Q: What does HSE06 give for Al on Si's site next to S on O's site in α-quartz SiO2 (P3221) (charge +2, spin 1/2, about C1 symmetry, nucleus: S with 1 O at 1.58 Å and 1 Si at 2.35 Å, part of the defect and with the most spin) (remark: the isotropic part lacks core polarization)?
A: The principal ³³S hyperfine value (smallest in size) is -42.3 MHz, the principal ³³S hyperfine value (middle in size) is -48.5 MHz and the principal ³³S hyperfine value (largest in size) is 197 MHz.